ordered In0.25Al0.75P in P-4m2 (under 2 GPa) was studied in DFT (r2SCAN) (remark: without LO-TO splitting), where its highest Γ-point phonon frequency equals 472 cm⁻¹.
Zn5S2Se2Te in R3m (+3% biaxial strain in the (10-10) plane) was studied in DFT-PBEsol (remark: without LO-TO splitting), where its highest Γ-point phonon frequency equals 308 cm⁻¹.
Within DFT-PBEsol, Zr3Mo2 in R-3m (remark: without LO-TO splitting) is found to have a highest Γ-point phonon frequency of 210 cm⁻¹.
Within PET-MAD-S 1.6 (machine-learned potential), ordered GaP0.8Sb0.2 in R3m (under 6 GPa) (remark: without LO-TO splitting) is found to have a highest Γ-point phonon frequency of 416 cm⁻¹.
Zr2AuAg in P4/mmm was studied in DFT-PBEsol (remark: without LO-TO splitting), where its highest Γ-point phonon frequency equals 170 cm⁻¹.
Within hybrid DFT (HSE06), ordered Sn0.125Si0.375Ge0.5 in P3m1 (remark: without LO-TO splitting) is found to have a highest Γ-point phonon frequency of 466 cm⁻¹.
ordered In0.5Al0.5Sb in R3m was studied in DFT-PBEsol (remark: without LO-TO splitting), where its highest Γ-point phonon frequency equals 313 cm⁻¹.
InGa3P2As2 in R3m was studied in DFT (r2SCAN) (remark: without LO-TO splitting), where its highest Γ-point phonon frequency equals 365 cm⁻¹.
LiZnSH in R-3m was studied in DFT (r2SCAN) (remark: without LO-TO splitting), where its highest Γ-point phonon frequency equals 1674 cm⁻¹.
LiInSeS in I2_12_12_1 was studied in vdW-DF3-opt2 (remark: without LO-TO splitting), where its highest Γ-point phonon frequency equals 370 cm⁻¹.
PbAg2SiS3Se in P1 was studied in hybrid DFT (HSE06) (remark: without LO-TO splitting), where its highest Γ-point phonon frequency equals 508 cm⁻¹.
Ti3Mo in P4/nmm was studied in EAM (force field) (remark: without LO-TO splitting), where its highest Γ-point phonon frequency equals 279 cm⁻¹.
Within PET-OMAD-S (machine-learned potential), Mg3PBr3 in Pm-3m (remark: without LO-TO splitting) is found to have a highest Γ-point phonon frequency of 250 cm⁻¹.
Mg4Sc4ZnAg in Cmmm was studied in hybrid DFT (HSE06) (remark: without LO-TO splitting), where its highest Γ-point phonon frequency equals 258 cm⁻¹.
Within PET-OMat-S (machine-learned potential), Re2GaC in P6_3/mmc (remark: without LO-TO splitting) is found to have a highest Γ-point phonon frequency of 665 cm⁻¹.
Within hybrid DFT (HSE06), CdCo2P2 in I4/mmm (+1.5% (100) biaxial strain) (remark: without LO-TO splitting) is found to have a highest Γ-point phonon frequency of 498 cm⁻¹.